{"formula": "C", "sg": "Fd-3m", "case": "Be on C's site, charge +1, spin 3/2, about Td symmetry, nucleus: C with 4 C at 1.54 Å, 4.36 Å from the atom with the most spin, mean of 12 alike", "xc": "DD-PBE0 on HSE06 geometries", "isotropic ¹³C hyperfine coupling constant [MHz]": -1.11, "axial component b of the carbon-13 hyperfine tensor (A∥ = a + 2b) [MHz]": 0.23, "site spin magnetisation (Voronoi-cell integration) [electrons]": 0.002}
{"formula": "4H-SiC", "case": "complex of an aluminum substitutional on silicon and a chlorine substitutional on carbon, 4H polytype, charge -1, spin 1/2, on the hexagonal site of C and the quasi-cubic site of Si, about C1 symmetry, nucleus: C with 4 Si at 1.83 to 1.90 Å, 1.83 Å from the atom with the most spin", "xc": "r2SCAN on HSE06 geometries", "remark": "in a test radical the isotropic part was over 25% off the all-electron value", "isotropic ¹³C hyperfine coupling constant [MHz]": 30.1, "axial component b of the carbon-13 hyperfine tensor (A∥ = a + 2b) [MHz]": 2.28}